HSE06 with spin-orbit coupling where it matters, at 300 K predicts that BeRb4P2 (R-3m, #166) has a density-of-states mass of the holes in HSE06 of 5.19 mₑ.